First-principles data

Hf2Ni4ZnGa (P-3m1) / PET-OMat-S (machine-learned potential) (remark: without LO-TO splitting) / highest zone-center phonon: 256 cm⁻¹
MnFe2Ni (R-3m) / PET-OMat-S (machine-learned potential) (remark: without LO-TO splitting) / highest zone-center phonon: 265 cm⁻¹
Ti2Pd2Ag (P4/mbm) / MACE-MPA-0 (machine-learned potential) (remark: without LO-TO splitting) / highest zone-center phonon: 252 cm⁻¹
Zr2MoSi6 (C222) / PET-OMat-S (machine-learned potential) (remark: without LO-TO splitting) / highest zone-center phonon: 383 cm⁻¹
Nb2WCrC2 (P4mm) / PET-OMat-S (machine-learned potential) (remark: without LO-TO splitting) / highest zone-center phonon: 650 cm⁻¹
Fe3Co2Ni2 (R3m) / PBEsol (remark: without LO-TO splitting) / highest zone-center phonon: 319 cm⁻¹
Ir3Zn (I4/mmm) / PET-OMAD-S (machine-learned potential) (remark: without LO-TO splitting) / highest zone-center phonon: 210 cm⁻¹
ScZrSe (P4/nmm) / PBEsol (remark: without LO-TO splitting) / highest zone-center phonon: 236 cm⁻¹
CoAg2Al2 (R3m) / MACE-MPA-0 (machine-learned potential) (remark: without LO-TO splitting) / highest zone-center phonon: 240 cm⁻¹
CoNi4 (R-3m) / PBEsol (remark: without LO-TO splitting) / highest zone-center phonon: 302 cm⁻¹
YTiIr2Al (I-4m2) / PBEsol (remark: without LO-TO splitting) / highest zone-center phonon: 360 cm⁻¹
IrRh2Pt (R-3m) / PBEsol (remark: without LO-TO splitting) / highest zone-center phonon: 234 cm⁻¹
Pd2NiGe4 (R-3m) / PET-OMat-S (machine-learned potential) (remark: without LO-TO splitting) / highest zone-center phonon: 256 cm⁻¹
Hf3Ti3Ge2Si (P-62m) / PBEsol (remark: without LO-TO splitting) / highest zone-center phonon: 450 cm⁻¹
Ni6Ge2Si (P-62m) / MACE-MPA-0 (machine-learned potential) (remark: without LO-TO splitting) / highest zone-center phonon: 366 cm⁻¹
Ta2WC3 (I4/mmm) / PBEsol (remark: without LO-TO splitting) / highest zone-center phonon: 686 cm⁻¹
YZnGa3 (I4mm) / PBEsol (remark: without LO-TO splitting) / highest zone-center phonon: 273 cm⁻¹
La3Co3Sb (P6_3/m) / PBEsol (remark: without LO-TO splitting) / highest zone-center phonon: 266 cm⁻¹
TiRu6Al5 (Cmmm) / PBEsol (remark: without LO-TO splitting) / highest zone-center phonon: 351 cm⁻¹
Bi2Sb4Se3Te6 (Cm) / PET-MAD-S 1.6+D3(BJ) (machine-learned potential) (remark: without LO-TO splitting) / highest zone-center phonon: 177 cm⁻¹
LaAg2SnGe (I4mm) / PBEsol (remark: without LO-TO splitting) / highest zone-center phonon: 226 cm⁻¹
AgCu9 (Pmmm) / MACE-MPA-0 (machine-learned potential) (remark: without LO-TO splitting) / highest zone-center phonon: 228 cm⁻¹
RuCuAl4 (P4/nbm) / PET-OMAD-S (machine-learned potential) (remark: without LO-TO splitting) / highest zone-center phonon: 356 cm⁻¹
CaRhPtGa2 (P4/nmm) / MACE-MPA-0 (machine-learned potential) (remark: without LO-TO splitting) / highest zone-center phonon: 206 cm⁻¹
Ir3Ge (I4/mcm) / PBEsol (remark: without LO-TO splitting) / highest zone-center phonon: 292 cm⁻¹
La2Pd6Al (P-3m1) / PBEsol (remark: without LO-TO splitting) / highest zone-center phonon: 384 cm⁻¹
Ta3Mo2Rh (Cmmm) / PET-OMAD-S (machine-learned potential) (remark: without LO-TO splitting) / highest zone-center phonon: 239 cm⁻¹
RuBiO4 (P2_1/c) / PBEsol (remark: without LO-TO splitting) / highest zone-center phonon: 673 cm⁻¹
RuNi3Al4 (P4/mmm) / PET-OMat-S (machine-learned potential) (remark: without LO-TO splitting) / highest zone-center phonon: 386 cm⁻¹
Mg2LaAu4Zn (R-3m) / PET-OMAD-S (machine-learned potential) (remark: without LO-TO splitting) / highest zone-center phonon: 257 cm⁻¹
CoPd3Ni3 (Imm2) / EAM (force field) (remark: without LO-TO splitting) / highest zone-center phonon: 262 cm⁻¹
Rb2PoCl6 (I4/m) / PBEsol (remark: without LO-TO splitting) / highest zone-center phonon: 282 cm⁻¹